DFT results

formula, case, functional, remark, "Et − EV (0/-1, o-Hf0.5Zr0.5O2) [eV]", "Et − EV (-1/-2, o-Hf0.5Zr0.5O2) [eV]"
single oxygen vacancy near the interface between (100)-oriented orthorhombic Hf0.5Zr0.5O2 and the amorphous SiO2 beneath it, "5.7 Å into the orthorhombic Hf0.5Zr0.5O2 from interface 2, at a site bonded to 2 Hf + 1 Zr", DFT (r2SCAN), one site in one model; a metastable level in HSE06; the same calculation in HSE06 missed its lab check, 4.20, 4.14